Simulation summary

Formula, Symmetry, Functional, Remark, Mixing energy relative to AgInTe2 and AgInS2 in the I-42d structure [meV per atom]
AgInTeS, I212121, DFT-LDA, doubtful: it includes the strain energy of another functional's geometry, 32.77